Computed values

When a Zn atom (neighbours O at 1.94, 1.96, 2.06 and 2.14 Å; nearest metal Zn at 2.86 Å) in amorphous In-Ga-Zn oxide (In:Ga:Zn = 1:1:2) (defect-free, quenched sample 7) is calculated with HSE06 ΔSCF on r2SCAN geometries (remark: not checked against measurements; a learned potential made the glass), the Zn 2p chemical shift in binding energy, referenced to the average of all Zn sites in the defect-free film is 0.24 eV.
When a Zn atom (neighbours O at 1.85, 1.88 and 1.92 Å; nearest metal Ga at 3.01 Å) in amorphous gallium-zinc oxide (1:2 Ga:Zn) (pristine structure from quench run 5) is calculated with r2SCAN ΔSCF (remark: not checked against measurements; a learned potential made the glass), the Zn 2p chemical shift in binding energy, referenced to the average of all Zn sites in the defect-free film is 0.28 eV.
We ran PBEsol ΔSCF on r2SCAN geometries on the vacancy-vacancy pair (V(S)–V(Zn)) in zinc-blende ZnS (F-43m) (charge -2, atom: Zn with 3 S at 2.44 to 2.47 Å and 2 Zn at 2.82 Å, 1.8 Å from the defect) (remark: such values missed their lab check, which had only other elements) and found that its change in zinc 2p binding energy from its perfect-crystal value is -0.64 eV.
We ran HSE06 ΔSCF on r2SCAN geometries on a Zn atom (neighbours O at 1.99, 2.00 and 2.03 Å; H at 1.73 Å; nearest metal Zn at 2.73 Å; 1.73 Å from the defect) at an O vacancy with one H 2.3 Å away (charge +1; as H on metal; the missing O was bonded to 1 In, 1 Ga and 1 Zn; the metals nearest to the vacant site are In at 2.1 Å, Zn at 2.4 Å, Ga at 3.3 Å, In at 3.5 Å and Zn at 3.7 Å) in low-density amorphous InGaZnO4 (5.24 g/cm³) (remark: not checked against measurements; a learned potential made the glass; includes a lasting rearrangement of the glass; without the cell's charged background, about 0.2 eV higher per unit of positive charge) and found that its Zn 2p chemical shift in binding energy, referenced to the average of all Zn sites in the defect-free film is 0.30 eV.
When a Zn atom (neighbours O at 1.95, 2.02 and 2.02 Å; H at 1.60 Å; nearest metal Zn at 2.77 Å; 1.6 Å from the defect) at an O vacancy holding one H (charge +1; as H on metal; the missing O was bonded to 1 In and 2 Zn; nearest metals Zn at 1.8 Å, Zn at 1.9 Å, In at 2.4 Å, In at 3.4 Å and Zn at 3.5 Å) in amorphous indium-zinc oxide (1:1 In:Zn) is calculated with LAK ΔSCF on r2SCAN geometries (remark: not checked against measurements; a learned potential made the glass; without the cell's charged background, about 0.2 eV higher per unit of positive charge), the Zn 2p chemical shift in binding energy, referenced to the average of all Zn sites in the defect-free film is 0.40 eV.
When a Zn atom (neighbours O at 1.92, 1.94, 2.00 and 2.03 Å; nearest metal Zn at 3.05 Å) in amorphous InGaZnO_x (In/Ga/Zn molar ratio 5/1/6) (pristine structure from quench run 5) is calculated with r2SCAN ΔSCF (remark: not checked against measurements; a learned potential made the glass), the Zn 2p chemical shift in binding energy, referenced to the average of all Zn sites in the defect-free film is -0.39 eV.
We ran HSE06 ΔSCF on r2SCAN geometries on a Zn atom (neighbours O at 1.85, 1.91 and 1.94 Å; nearest metal Zn at 3.28 Å; 2.68 Å from the defect) at an O vacancy (charge +2; the missing O was bonded to 3 In and 1 Zn; nearest metals In at 2.2 Å, In at 2.3 Å, Zn at 2.7 Å, In at 2.7 Å and In at 3.4 Å) in amorphous indium-zinc oxide (5:1 In:Zn) (remark: not checked against measurements; a learned potential made the glass; without the cell's charged background, about 0.2 eV higher per unit of positive charge) and found that its Zn 2p chemical shift in binding energy, referenced to the average of all Zn sites in the defect-free film is 0.56 eV.
We ran LAK ΔSCF on r2SCAN geometries on a Zn atom (with a share of the trapped electrons; neighbours O at 2.01, 2.04 and 2.08 Å; nearest metal Zn at 2.66 Å; 1.73 Å from the defect) at an O vacancy (charge 0; the missing O was bonded to 1 Ga and 3 Zn; nearest metals Zn at 1.7 Å, Zn at 1.7 Å, Zn at 1.9 Å, Ga at 2.1 Å and Ga at 3.3 Å) in amorphous InGaZnO_x (In/Ga/Zn molar ratio 1/3/6) (remark: not checked against measurements; a learned potential made the glass) and found that its Zn 2p chemical shift in binding energy, referenced to the average of all Zn sites in the defect-free film is -0.07 eV.
When a Zn atom (neighbours O at 1.97, 1.98, 2.12 and 2.17 Å; H at 1.72 Å; nearest metal Ga at 2.69 Å; 1.72 Å from the defect) at an O vacancy holding one H (charge -1; as H on metal; the missing O was bonded to 2 Ga and 1 Zn; nearest metals Ga at 1.6 Å, Ga at 1.6 Å, Zn at 2.3 Å, Ga at 2.9 Å and Ga at 3.1 Å) in amorphous Ga-Zn oxide (Ga:Zn = 5:1) is calculated with HSE06 ΔSCF on r2SCAN geometries (remark: not checked against measurements; a learned potential made the glass; metals trap two of the electrons; without the cell's charged background, about 0.2 eV higher per unit of positive charge), the Zn 2p chemical shift in binding energy, referenced to the average of all Zn sites in the defect-free film is 0.18 eV.
When a Zn atom (neighbours O at 1.95, 1.97 and 1.97 Å; H at 1.70 Å; nearest metal Zn at 2.66 Å; 1.7 Å from the defect) at an O vacancy with one H 2.4 Å away (charge -1; as H on metal; the missing O was bonded to 1 In and 3 Zn; the metals nearest to the vacant site are In at 1.7 Å, Zn at 1.8 Å, Zn at 2.0 Å, Zn at 2.3 Å and In at 3.3 Å) in amorphous indium-zinc oxide (1:3 In:Zn) is calculated with LAK ΔSCF on r2SCAN geometries (remark: not checked against measurements; a learned potential made the glass; it may ionize in a larger cell; metals trap two of the electrons, and in HSE06 such forms are almost never as stable as charge +1; without the cell's charged background, about 0.2 eV higher per unit of positive charge), the Zn 2p chemical shift in binding energy, referenced to the average of all Zn sites in the defect-free film is -0.40 eV.
We ran HSE06 ΔSCF on r2SCAN geometries on a Zn atom (neighbours O at 1.94, 1.94, 2.06, 2.14 and 2.35 Å; nearest metal Zn at 2.95 Å; 2.51 Å from the defect) at interstitial H (charge +1; as a hydroxyl; nearest metals Zn at 2.4 Å, Zn at 2.4 Å, Zn at 2.5 Å, Zn at 2.6 Å and Zn at 2.8 Å) in amorphous Ga-Zn oxide (Ga:Zn = 1:5) (remark: not checked against measurements; a learned potential made the glass; includes a lasting rearrangement of the glass; without the cell's charged background, about 0.2 eV higher per unit of positive charge) and found that its Zn 2p chemical shift in binding energy, referenced to the average of all Zn sites in the defect-free film is -0.50 eV.
When an Ag dopant on a Zn site (Ag(Zn)) in sphalerite ZnSe (charge -1, atom: Zn with 4 Se at 2.40 to 2.47 Å, 4.0 Å from the defect) is calculated with r2SCAN ΔSCF (remark: such values missed their lab check, which had only other elements), the change in zinc 2p binding energy from its perfect-crystal value is -0.41 eV, the Zn 2p BE shift due to initial-state effects, relative to the perfect lattice is -0.40 eV and the final-state contribution to the Zn 2p core-level shift relative to the perfect crystal is -0.01 eV.